Computed values

Calculations on the Mg<sub>3</sub>ZnO<sub>4</sub> (01-18) surface (No. 166) with r2SCAN+rVV10 yield a VBM depth below vacuum of 5.15 eV.
Calculations on the ZrSn<sub>3</sub>O<sub>8</sub> (010) surface (No. 31) with r2SCAN yield a VBM depth below vacuum of 7.94 eV.
Calculations on the Al<sub>2</sub>ZrTe<sub>4</sub> (0001) surface (No. 160) with r2SCAN+rVV10 yield a VBM depth below vacuum of 3.16 eV.
With PBEsol, we obtain for the (100) surface of SrSc2O4 (Fd-3m) a VBM depth below vacuum of 4.57 eV.
With r2SCAN, we obtain for the Tl<sub>10</sub>Sr<sub>12</sub>O<sub>17</sub> (20-1) surface (No. 12) a VBM depth below vacuum of 5.31 eV.
Calculations on the BaY<sub>2</sub>Te<sub>4</sub> (100) surface (No. 62) with r2SCAN+rVV10 yield a VBM depth below vacuum of 4.55 eV.
Calculations on the MgBeSi<sub>2</sub>P<sub>4</sub> (100) surface (No. 82) with r2SCAN yield a VBM depth below vacuum of 5.02 eV.
With r2SCAN, we obtain for the MgZnSe<sub>4</sub> (010) surface (No. 14) a VBM depth below vacuum of 5.41 eV.
Calculations on the SrY<sub>2</sub>Si<sub>3</sub>O<sub>10</sub> (010) surface (No. 2) with r2SCAN yield a VBM depth below vacuum of 6.09 eV.
With r2SCAN+rVV10, we obtain for the B<sub>2</sub>SO<sub>6</sub> (101) surface (No. 121) a VBM depth below vacuum of 8.72 eV.
Calculations on the NaCl-type SrS (100) surface with r2SCAN+rVV10 yield a VBM depth below vacuum of 4.77 eV.
Calculations on the (110) surface of CdGa2SiP4 (Pmn21) with r2SCAN+rVV10 yield a VBM depth below vacuum of 5.51 eV.
Experiment gives SnO (P4/nmm) an ionisation energy of 4.65 eV (film, p-type, measured in air, photoelectron spectroscopy in air). Calculations on the (001) surface of SnO (P4/ncc) with r2SCAN+rVV10 yield a VBM depth below vacuum of 5.48 eV.
With r2SCAN+rVV10, we obtain for the (10-14) surface of Mg2SeS (R-3m) a VBM depth below vacuum of 5.33 eV.
Calculations on the CuInSi<sub>2</sub>P<sub>4</sub> (102) surface (No. 121) with r2SCAN+rVV10 yield a VBM depth below vacuum of 5.07 eV.
With r2SCAN+U+rVV10, we obtain for the (10-2) surface of Bi3FeO7 (P21) a VBM depth below vacuum of 5.34 eV.
Calculations on the Y<sub>2</sub>Si<sub>2</sub>O<sub>7</sub> (110) surface (No. 227) with r2SCAN yield a VBM depth below vacuum of 5.53 eV.
With r2SCAN+U, we obtain for the BaLa<sub>2</sub>MnO<sub>5</sub> (111) surface (No. 140) a VBM depth below vacuum of 2.75 eV.
Calculations on the TlGa<sub>2</sub>AlAs<sub>4</sub> (100) surface (No. 82) with r2SCAN yield a VBM depth below vacuum of 5.35 eV.
With r2SCAN, we obtain for the delafossite AgInO<sub>2</sub> (01-12) surface a VBM depth below vacuum of 5.49 eV.
Calculations on the (100) surface of Be2PN3 (Cmc21) with r2SCAN yield a VBM depth below vacuum of 6.45 eV.
With r2SCAN, we obtain for the rock-salt CaTe (100) surface (No. 225) a VBM depth below vacuum of 4.87 eV.
Calculations on the Li<sub>2</sub>CuGaAl<sub>2</sub>Ge<sub>6</sub>N<sub>12</sub> (010) surface (No. 7) with r2SCAN yield a VBM depth below vacuum of 4.79 eV.
Calculations on the K<sub>3</sub>Ca<sub>12</sub>Bi<sub>4</sub>Se<sub>3</sub>I<sub>3</sub>Br<sub>6</sub> (100) surface (No. 223) with r2SCAN yield a VBM depth below vacuum of 3.55 eV.